[r²SCAN on HSE06 geometries] zinc blende GaP, substitutional Ta on the Ga site, q = 0, S = 1, ~T_d: total net spin on gallium atoms = 0.33 electrons, total net spin on phosphorus atoms = 0.34 electrons, total net spin on tantalum atoms = 1.32 electrons
[DD-PBE0 on HSE06 geometries] rutile SnO2 (P42/mnm), Ga on Sn's site next to Nb on Sn's site, charge +1, spin 1/2, about Cs symmetry: total net spin on gallium atoms = -0.01 electrons, total net spin on niobium atoms = 0.00 electrons, total net spin on oxygen atoms = 1.02 electrons, total net spin on tin atoms = -0.01 electrons
[PBEsol on HSE06 geometries] monoclinic InGaZnO4 (P2/m), substitutional Ir on the Ga site, Ga/Zn order: rows, defect charge: 0, spin S: 1, approx. point group: Cs: total net spin on gallium atoms = 0.04 electrons, total net spin on indium atoms = 0.01 electrons, total net spin on iridium atoms = 1.29 electrons, total net spin on oxygen atoms = 0.60 electrons, total net spin on zinc atoms = 0.07 electrons
[PBEsol on HSE06 geometries] wurtzite GaN (P63mc), Pt on Ga's site, charge -1, spin 1, about C3v symmetry: total net spin on gallium atoms = 0.13 electrons, total net spin on nitrogen atoms = 0.85 electrons, total net spin on platinum atoms = 1.02 electrons
[HSE] HfZrO4 (Pc), substitutional W on the Hf site next to substitutional Ga on the Hf site, polar orthorhombic polymorph, (001) planes occupied alternately by hafnium and zirconium, defect with net charge 0, electron spin 1/2 and symmetry close to C1: total net spin on gallium atoms = 0.00 electrons, total net spin on hafnium atoms = 0.01 electrons, total net spin on oxygen atoms = 0.21 electrons, total net spin on tungsten atoms = 0.76 electrons, total net spin on zirconium atoms = 0.03 electrons
[PBEsol on HSE06 geometries] beta-Ga2O3, substitutional Ti on the Ga site, q = 0, S = 1/2, 6-fold coordinated Ga site with a mean O–Ga distance of 2.00 Å, approximate Cs symmetry: total net spin on gallium atoms = 0.14 electrons, total net spin on oxygen atoms = 0.20 electrons, total net spin on titanium atoms = 0.66 electrons
[HSE] zinc blende SiGe, missing Si atom next to substitutional Ga on the Si site, ordered alloy, q = 0, S = 1/2, approximately C1 symmetry: total net spin on gallium atoms = 0.00 electrons, total net spin on germanium atoms = 0.69 electrons, total net spin on silicon atoms = 0.31 electrons